According to r2SCAN+rVV10, amorphous Si83H11O6 at 2.188 g/cm³ (remark: a learned potential made the glass) has a Young's modulus (Y) of 92.5 GPa, a mean coordination of 3.83, a bond length (mean) of 2.298 Å, a formation energy per atom of -0.0168 eV per atom and a p of 0.84 GPa.

At the r2SCAN+rVV10 level, a-Si0.81N0.14O0.05 (2.511 g/cc) (remark: a learned potential made the glass) shows a Young's modulus (Y) of 136 GPa, a mean coordination of 3.75, a bond length (mean) of 2.184 Å, a formation energy per atom of -0.226 eV per atom and a p of 1.1 GPa.

According to r2SCAN+rVV10, a-N-B-Si (35 at.% B and 29 at.% Si, balance N, 2.561 g/cc) (remark: a learned potential made the glass) has a Young's modulus (Y) of 180 GPa, a bond length (mean) of 1.765 Å, a formation energy per atom of -0.526 eV per atom and a p of 4.3 GPa.

At the r2SCAN+rVV10 level, amorphous Si62C38 at 2.631 g/cm³ (remark: a learned potential made the glass) shows a Young's modulus (Y) of 214 GPa, a bond length (mean) of 2.032 Å, a formation energy per atom of 0.225 eV per atom and a p of -5.8 GPa.

At the r2SCAN+rVV10 level, amorphous silicon-carbon-nitrogen-hydrogen (21 at.% Si, 35 at.% C, 14 at.% N and 30 at.% H, 2.013 g/cc) (remark: a learned potential made the glass) shows a Young's modulus (Y) of 108 GPa, a mean coordination of 3.44, a bond length (mean) of 1.724 Å, a formation energy per atom of -0.118 eV per atom and a p of -1.6 GPa.

At the r2SCAN+rVV10 level, amorphous Si61N39 at 2.618 g/cm³ (remark: a learned potential made the glass) shows a Young's modulus (Y) of 173 GPa, a mean coordination of 3.59, a bond length (mean) of 1.974 Å, a formation energy per atom of -0.576 eV per atom and a p of -4.1 GPa.

At the r2SCAN+rVV10 level, amorphous Si54N40C6 at 2.548 g/cm³ (remark: a learned potential made the glass) shows a Young's modulus (Y) of 182 GPa, a bond length (mean) of 1.905 Å, a formation energy per atom of -0.591 eV per atom and a p of -6.2 GPa.

At the r2SCAN+rVV10 level, amorphous C63H37 at 2.080 g/cm³ (remark: a learned potential made the glass) shows a Young's modulus (Y) of 200 GPa, a mean coordination of 3.42, a bond length (mean) of 1.476 Å, a formation energy per atom of 0.202 eV per atom and a p of 10 GPa.

At the r2SCAN+rVV10 level, a-Si-N (15 at.% N, balance Si, 2.402 g/cc) (remark: a learned potential made the glass) shows a Young's modulus (Y) of 131 GPa, a bond length (mean) of 2.225 Å, a formation energy per atom of -0.0247 eV per atom and a p of -1.0 GPa.

At the r2SCAN+rVV10 level, amorphous carbon-hydrogen (83 at.% C and 17 at.% H, 3.081 g/cc) (remark: a learned potential made the glass) shows a Young's modulus (Y) of 727 GPa, a mean coordination of 3.79, a bond length (mean) of 1.509 Å, a formation energy per atom of 0.473 eV per atom and a p of 26 GPa.

At the r2SCAN+rVV10 level, amorphous silicon-nitrogen-hydrogen (44 at.% Si, 25 at.% N and 31 at.% H, 1.995 g/cc) (remark: a learned potential made the glass) shows a Young's modulus (Y) of 73.9 GPa, a bond length (mean) of 1.966 Å, a formation energy per atom of -0.370 eV per atom and a p of -0.76 GPa.

At the r2SCAN+rVV10 level, amorphous silicon-carbon-nitrogen-hydrogen (64 at.% Si, 20 at.% C, 8 at.% N and 8 at.% H, 2.580 g/cc) (remark: a learned potential made the glass) shows a Young's modulus (Y) of 169 GPa, a mean coordination of 3.91, a bond length (mean) of 2.076 Å, a formation energy per atom of 0.0317 eV per atom and a p of -0.89 GPa.